With r²SCAN ΔSCF, we obtain for a Mg substitutional on Si in β-silicon nitride (charge -2, atom: N with 2 Si at 1.65 Å and 1 Mg at 1.94 Å, 1.9 Å from the defect) (remark: such values missed their lab check) a core-level N 1s binding-energy shift (relative to the same site in the perfect crystal) of -2.66 eV, a core-level N 1s binding-energy shift (relative to the mean over N's sites in the perfect crystal) of -2.56 eV, an initial-state part of the N 1s shift (relative to the same site in the perfect crystal) of -2.69 eV and a final-state (screening) part of the N 1s shift (relative to the same site in the perfect crystal) of 0.03 eV.
With r²SCAN ΔSCF, we obtain for the vacancy-Mg pair (V_{N}–Mg_{Al}) in wurtzite aluminum nitride (P6_3mc) (charge 0, atom: N with 3 Al at 1.84 to 1.85 Å and 1 Mg at 2.01 Å, 2.0 Å from the defect) (remark: such values missed their lab check) a core-level N 1s binding-energy shift (relative to the perfect crystal) of -0.71 eV, an initial-state part of the N 1s shift (relative to the perfect crystal) of -0.66 eV and a final-state (screening) part of the N 1s shift (relative to the perfect crystal) of -0.05 eV.
Calculations on an N atom (in H4NSi3; bonded to 3 Si) of reacted trisilylamine (split into H4NSi3 (on Al and Ru) and 5 × H (on Ru)) on clean RuAl(110) surface (θ = 1.00 nm⁻²) with r²SCAN ΔSCF on r²SCAN+rVV10 geometries (remark: not checked against measurements; other products may be lower) yield a core-level N 1s binding-energy shift (relative to N bonded to 3 Si in gaseous SiH3(NSi2H6), after adding the adsorbate-free surface's work function) of -2.88 eV, an initial-state part of the N 1s shift (relative to N bonded to 3 Si in gaseous SiH3(NSi2H6), after adding the adsorbate-free surface's work function) of 0.14 eV and a final-state (screening) part of the N 1s shift (relative to N bonded to 3 Si in gaseous SiH3(NSi2H6), after adding the adsorbate-free surface's work function) of -3.02 eV.
Calculations on an N atom (bonded to 2 C and Zr; one of 2 alike) of intact adsorbed Zr(NMe2)4 on Ru(0001) surface with a 1/4 ML p(2×2) oxygen adlayer in hcp hollow sites (θ = 0.99 nm⁻²) with PBEsol ΔSCF on r²SCAN+rVV10 geometries (remark: not checked against measurements; the hole is probably overscreened in this small cell) yield a core-level N 1s binding-energy shift (relative to N bonded to 2 C and Zr in gaseous Zr(NMe2)4, after adding the adsorbate-free surface's work function) of 0.13 eV.
With r²SCAN ΔSCF on r²SCAN+rVV10 geometries, we obtain for an N atom (in C10H24MoN3; bonded to C and Mo; accepting an H bond from O; one of 2 alike) of the adsorbed product of the step O-H* + Mo(NtBu)2(NMe2)2 → O-Mo(NtBu)2(NMe2)* + HNMe2 on hydroxylated (0001) surface of α-Al2O3 with a bridging OH density of 15.3 nm⁻² (θ = 0.73 nm⁻²) (remark: not checked against measurements; the product may have lower forms) a core-level N 1s binding-energy shift (relative to N bonded to C and Mo in gaseous Mo(NtBu)2(NMe2)2) of -0.50 eV, an initial-state part of the N 1s shift (relative to N bonded to C and Mo in gaseous Mo(NtBu)2(NMe2)2) of 0.20 eV and a final-state (screening) part of the N 1s shift (relative to N bonded to C and Mo in gaseous Mo(NtBu)2(NMe2)2) of -0.70 eV.
With PBEsol ΔSCF on r²SCAN+rVV10 geometries, we obtain for an N atom (bonded to 3 C; one of 2 alike) of intact adsorbed 1,3-dimethylimidazol-2-ylidene on hydrogen-passivated Si0.5Ge0.5(100)-2×1 surface (one H on each dimer atom) (θ = 0.82 nm⁻²) (remark: not checked against measurements; one random arrangement of the alloy; at best metastable, as a reacted form is lower; a bond of the surface opens; less sure, as electrons probably drifted into a level that the hole pulls down) a core-level N 1s binding-energy shift (relative to N bonded to 3 C in gaseous IMe) of 0.56 eV.
With r²SCAN ΔSCF, we obtain for the N-As pair (N_{Ge}–As_{Ge}) in diamond-cubic germanium (Fd-3m) (at the measured lattice, charge 0, atom: N with 3 Ge at 1.94 to 1.95 Å, part of the defect) (remark: such values missed their lab check; one k-point can split like atoms by about 0.3 eV) a core-level N 1s binding-energy shift (relative to N on Ge's site at charge -1) of 0.30 eV, an initial-state part of the N 1s shift (relative to N on Ge's site at charge -1) of 0.24 eV and a final-state (screening) part of the N 1s shift (relative to N on Ge's site at charge -1) of 0.06 eV.
With PBEsol ΔSCF on r²SCAN+rVV10 geometries, we obtain for an N atom (in C7H12NZr; bonded to 2 C and Zr) of the adsorbed product of the step O-Zr(C5H5)(NMe2)2* → O-ZrH(C5H5)(NMe2)* + MeN=CH2 (earlier: ZrCp(NMe2)3 binds at O-H and loses NMe2 as HNMe2) on hydroxylated α-cristobalite SiO2(101) (single silanols, 4.9 OH/nm²) (θ = 0.61 nm⁻²) (remark: not checked against measurements; the product may have lower forms) a core-level N 1s binding-energy shift (relative to N bonded to 2 C and Zr in gaseous ZrCp(NMe2)3) of 0.69 eV.
Calculations on an N atom (bonded to 3 Si at 1.67 to 1.74 Å; 5.7 Å into the amorphous Si3N4 from the interface) in a stack of amorphous Al2O3 on amorphous Si3N4 with r²SCAN ΔSCF on HSE06 geometries (remark: atoms' shifts narrowly missed their lab check; one small model of the interface) yield a core-level N 1s binding-energy shift (relative to the mean line inside the amorphous Si3N4) of 0.01 eV.
With r²SCAN ΔSCF, we obtain for the vacancy-Ge pair (V_{Ga}–Ge_{Ga}) in hexagonal gallium nitride (charge -2, atom: N with 3 Ga at 1.84 to 1.85 Å, 2.1 Å from the defect) (remark: such values missed their lab check) a core-level N 1s binding-energy shift (relative to the perfect crystal) of -2.16 eV, an initial-state part of the N 1s shift (relative to the perfect crystal) of -2.21 eV and a final-state (screening) part of the N 1s shift (relative to the perfect crystal) of 0.05 eV.
Calculations on an N atom (in C6H18HfN3; bonded to 2 C and Hf, and to La of the surface) of the adsorbed product of the step Hf(NMe2)4 → Hf(NMe2)3* + NMe2* on hexagonal La2O3 with a bare (0001) surface (θ = 0.83 nm⁻²) with HSE06 ΔSCF on r²SCAN+rVV10 geometries (remark: not checked against measurements; the product may have lower forms; a little less sure, as it converged slowly) yield a core-level N 1s binding-energy shift (relative to N bonded to 2 C and Hf in gaseous Hf(NMe2)4) of -0.87 eV.
Calculations on an N atom (bonded to 1 N at 1.32 Å and 3 Ti at 1.93 to 2.00 Å; 2.5 Å from the defect's centre; 0.3 Å into the electrode from the electrode's outer plane) at interstitial O (2.3 Å into the electrode from the electrode's outer plane) in a stack of stack of HfO2 (monoclinic, (010) orientation) between TiN(001) electrodes with its oxygen content raised by 3.7 atoms/nm² with PBEsol ΔSCF on r²SCAN geometries (remark: atoms' shifts narrowly missed their lab check; one small model of the interface; includes a wider rearrangement of the stack; atoms move off their sites) yield a core-level N 1s binding-energy shift (relative to the same atom without the defect) of 0.60 eV, an initial-state part of the N 1s shift (relative to the same atom without the defect) of 0.28 eV and a final-state (screening) part of the N 1s shift (relative to the same atom without the defect) of 0.32 eV.